In3PAs2 (Imm2) | PET-OMAD-S (machine-learned potential) | lowest optical phonon at the zone centre (negative if imaginary): 52.27 cm⁻¹
CoCu (P-6m2) | PBEsol | lowest optical phonon at the zone centre (negative if imaginary): 125.9 cm⁻¹